Within r²SCAN+SOC, Cd4S2SeTe (C2/m) (remark: doubtful: it includes the strain energy of another functional's geometry) is found to have an E_form of -0.6 eV/atom.